Simulation summary

Crystal & Symmetry & Case & Functional & Remark & Result \\
\hline
amorphous In-Ga oxide (In:Ga = 2:1) & - & Ga atom (bonded to 5 O; 2.45 Å from the defect) at interstitial H (charge +1; as a hydroxyl; nearest metals In at 2.3 Å, Ga at 2.4 Å, Ga at 2.7 Å, In at 3.0 Å and In at 3.2 Å) & r2SCAN meta-GGA & not checked against measurements; a learned potential made the glass; without the cell's charged background, about 0.2 eV higher per unit of positive charge; with the core hole its sign may differ & initial-state chemical shift of the Ga 1s binding energy from its mean in the defect-free film 0.06 eV; Ga 1s BE shift (initial state only, same atom, defective minus pristine) 0.14 eV \\
c-BN & - & Mg_B-Hᵢ associate, charge 0, atom: N with 1 H at 0.99 Å, 3 B at 1.59 to 1.60 Å and 1 Mg at 1.84 Å, 1.0 Å from the defect & r2SCAN ΔSCF & such values missed their lab check & change in nitrogen 1s binding energy from its perfect-crystal value 0.65 eV; initial-state N 1s binding-energy shift with respect to the pristine crystal 0.47 eV; final-state term of the N 1s CLS (referenced to the defect-free bulk) 0.18 eV \\
a-Si₃N₄ with 4.3 NH₂/nm² and 4.3 NH/nm² & - & etch step (*N)2(*NH)SiF + HF(g) + HF(g) → (*N)(*NH)SiF2 + *NH + HF(g) (HF breaking the Si-N back bond (to *N), with a second HF as the proton's relay), fourfold-coordinated Si, initially 1.61 Å from F and 1.70/1.78/1.82 Å from its N neighbors, 1.78 Å bond dissociates, 1.16 nm² simulation cell & r2SCAN+rVV10 & its edge-sharing tetrahedra may be unusually reactive; one patch of a glass that a learned potential made; one site of one small amorphous model; the surface is metastable, as it has a lower form & length of the newly formed Si–F bond in the product 1.66 Å; length of the newly formed N–H bond in the product 1.02 Å \\
gas-phase Pt(acac)2 + CH₃ -> Pt(CH₃C(O)CHC(CH₂)O)(acac) + CH₄ & - & acac: acetylacetonate & ωB97M-V//ωB97X-D3(BJ) & this method missed its lab check on activation energies & enthalpy of activation at 298 K (doublet pathway, from separated reactants) 39.9 kJ/mol \\
Mo_Ni substitutional defect at the Σ11 (113) symmetric [11̄0]-tilt grain boundary in fluorite NiSi₂ & - & preferred segregation site, areal solute density 1/0.72 nm⁻² & r2SCAN meta-GGA & - & shortest Mo-Si distance from the solute 2.48 Å; Bader charge of solute Mo 0.06 e; Voronoi volume of the Mo solute 14.2 Å3 \\
a-InGaZnO (In:Ga:Zn = 1:3:2) & - & O atom (neighbours Ga at 1.83 Å (which has 4 O), Ga at 1.89 Å (4 O), Zn at 2.18 Å (5 O), In at 2.50 Å (6 O); 3.86 Å from the defect) at an O vacancy (charge +2; the missing O was bonded to 3 Ga; nearest metals Ga at 1.9 Å, Ga at 2.1 Å, Ga at 2.4 Å, Ga at 3.3 Å and Ga at 3.3 Å) & LAK with a full core hole on r2SCAN geometries & such values missed their lab check; a learned potential made the glass; includes a lasting rearrangement of the glass & O K-edge onset energy relative to that of the same atom in the defect-free cell -0.11 eV; O K-edge absorption centroid shift relative to the same atom without the defect -0.46 eV \\
amorphous Ga₂O₃ & - & O atom (bonded to 2 Ga; to 3 Ga without the defect; 3.16 Å from the defect) at interstitial H (charge -1; as a hydroxyl; nearest metals Ga at 2.4 Å, Ga at 2.4 Å, Ga at 2.9 Å, Ga at 3.3 Å and Ga at 3.4 Å) & r2SCAN meta-GGA & such values missed their lab check; a learned potential made the glass; metals trap two of the electrons; includes a lasting rearrangement of the glass; the sign means little, as η is near 1 & ¹⁷O quadrupolar coupling constant C_Q -5.20 MHz; EFG asymmetry parameter η 0.91 \\
gaseous Mo(PF3)5 & - & name: pentakis(trifluorophosphine)molybdenum & G0W0@ωB97X-D3(BJ)//ωB97X-D3(BJ) & not checked against measurements & ionization energy of occupied level 19, counted from the highest, degenerate levels grouped 22.8 eV; ionization energy of occupied level 20, counted from the highest, degenerate levels grouped 38.4 eV; ionization energy of occupied level 21, counted from the highest, degenerate levels grouped 39.9 eV \\
a-InGaZnO (In:Ga:Zn = 1:4:1) & - & O atom (bonded to 2 In and 1 Zn at 1.91 to 2.19 Å), defect-free, melt-quenched sample 4 & HSE06 on r2SCAN geometries & such values missed their lab check; a learned potential made the glass & ¹⁷O quadrupolar coupling constant C_Q 5.77 MHz \\
surface reaction SiH₃N(CH₃)₂* → N(CH₃)₂* + SiH₃* on NiSi(111) (Ni/Si termination) precovered with 0.6 iPr-dad/nm² & - & 1.54 nm² cell, iPr-dad: 1,4-diisopropyl-1,4-diazabutadiene & rev-vdW-DF2 & - & transition-state N–Si bond length for the bond being broken 2.55 Å; ν‡ (magnitude of the imaginary frequency, fixed slab) 23 cm-1; net QTAIM charge on the adsorbate in the transition state -0.74 e; ΔE_ZPE‡ for the forward reaction -0.02 eV \\
a-InGaZnO (In:Ga:Zn = 3:1:2) & - & In atom (neighbours O at 2.13, 2.20, 2.23 and 2.27 Å; H at 1.79 Å; nearest metal Ga at 2.97 Å; 1.79 Å from the defect) at an O vacancy with one H 2.7 Å away (charge 0; as H on metal; the missing O was bonded to 1 In, 1 Ga and 2 Zn; the metals nearest to the vacant site are Ga at 1.7 Å, In at 2.0 Å, Zn at 2.8 Å, Zn at 3.0 Å and Zn at 3.0 Å) & LAK on r2SCAN geometries & a learned potential made the glass; it may ionize in a larger cell; this form is never the stable one in HSE06 & s-orbital spin population in the atom's PAW sphere 0.014 electrons; np↑ − np↓ within the atomic PAW sphere 0.057 electrons; local d spin magnetization in the PAW sphere 0.015 electrons \\
hafnium oxide HfO₂ & Pca2₁, #29 & La_Hf-La_Hf associate, charge -1, spin 1/2, about C1 symmetry, nucleus: O with 2 Hf at 1.99 to 2.13 Å, 1 O at 2.25 Å and 1 La at 2.58 Å, 2.25 Å from the atom with the most spin & HSE06 hybrid DFT & this charge is never the stable one; the defect's images may have set the spin's place; the electron may be partly the host's own & ¹⁷O A_iso -49.1 MHz; A_dip(¹⁷O) (A∥ = A_iso + 2A_dip) -68.3 MHz; ¹⁷O quadrupole coupling constant -7.20 MHz; EFG asymmetry parameter η 0.48; site spin magnetisation (Voronoi-cell integration) 0.424 electrons; s-orbital spin population in the atom's PAW sphere 0.009 electrons \\